Calculations on the reaction Co(EtCp)2(g) + 2 SiH3CH3(g) → CoSi2(s) + 2 cyclo[C(CHCH3)CHCHCHCH](g) + C2H4(g) + 5 H2(g) with rev-vdW-DF2 (remark: this method missed its lab check, putting depositions too far uphill) yield an E_elec(products) − E_elec(reactants) of 2.09 eV, a ΔG at 200 °C with each gas at 1 bar of -1.44 eV, a ΔG at 300 °C with each gas at 1 bar of -2.06 eV and a ΔG at 400 °C with each gas at 1 bar of -2.68 eV.